C15 Bi$_2$Rb
functional: r2SCAN meta-GGA
remark: doubtful: the k-mesh, or the interpolation on it, may be too coarse
N(E) within ~0.2 eV of E$_F$: 0.292 states/eV per atom